crystal	symmetry	system	theory	remark	result
La$_{2}$MnPt$_{3}$As$_{4}$	P$\bar{4}$m2, no. 115	V$_{Pt}^{0}$ defect (4-fold site), cell size N$_{atoms}$ = 30	PBEsol+DMFT	not the ground state	largest local d moment surviving at long times in the paramagnet 3.459 μ_B; maximum instantaneous local moment of a d shell 3.619 μ_B
Ir$_{4}$Co	-	(0001) slab, roughly 11 Å in thickness, a {111} face of the cubic parent, outermost iridium substituted with rhodium	PBEsol+DMFT	-	largest local d moment surviving at long times in the paramagnet 0.683 μ_B; maximum instantaneous local moment of a d shell 1.598 μ_B; quasiparticle mass enhancement 1.451
BaVAsO$_{6}$	P312, no. 149	As$_{i}^{0}$ defect, cell size N$_{atoms}$ = 27	PBEsol+DMFT	-	largest local d moment surviving at long times in the paramagnet 0.980 μ_B; maximum instantaneous local moment of a d shell 1.558 μ_B
Mn$_{2}$Pd$_{3}$	I4/mmm, no. 139	Pt$_{Pd}$ defect (next to 5 Mn and 9 Pd), Pt doping level: 16.7%	PBEsol+DMFT	not the ground state	largest local d moment surviving at long times in the paramagnet 4.051 μ_B; maximum instantaneous local moment of a d shell 4.130 μ_B
Cr$_{2}$ZrS$_{4}$	-	(001) slab, around 11 Å in thickness, indices relative to the ordered structure's axes	PBEsol+DMFT	-	largest local d moment surviving at long times in the paramagnet 3.542 μ_B; maximum instantaneous local moment of a d shell 3.727 μ_B
VTi$_{3}$C$_{3}$N	R3m, no. 160	-	PBEsol+DMFT	-	largest local d moment surviving at long times in the paramagnet 0.120 μ_B; maximum instantaneous local moment of a d shell 1.731 μ_B; quasiparticle mass enhancement 1.130
Sr3MnN3	P63/m	(0001) surface, 10.4 Å film	PBEsol+DMFT	-	largest local d moment surviving at long times in the paramagnet 1.946 μ_B; maximum instantaneous local moment of a d shell 2.421 μ_B
HfTaV	P3m1, no. 156	-	PBEsol+DMFT	-	largest local d moment surviving at long times in the paramagnet 0.691 μ_B; maximum instantaneous local moment of a d shell 2.001 μ_B; quasiparticle mass enhancement 1.415